At the r2SCAN level, the (201) KCuGe surface (space group P2$_{1}$3) shows a surface energy per unit area of 0.6 J m-2. At the r2SCAN+U level, the (100) CuGeO$_{3}$ surface (space group P2$_{1}$/c) shows a surface energy per unit area of 0.6 J m-2. At the r2SCAN level, the (111) Mo$_{2}$P surface (space group Pnma) shows a surface energy per unit area of 2.3 J m-2. According to r2SCAN, the (11-20) surface of ReB2 (space group R-3m) has a surface energy per unit area of 3.2 J m-2.